DFT results

According to r²SCAN, Fe substituting for Ge in inverse Heusler Mn2CoGe (space group F-43m) (1 in 8) (remark: doubtful) has a substitution energy E_sub of 0.27 eV. At the r²SCAN level, an Al-for-Sn substitution (Al_Sn) (next to 6 Pd and 3 Pt) in PdPtSn (space group P-62m, no. 189) (1 in 9) shows a substitution energy E_sub of -0.93 eV.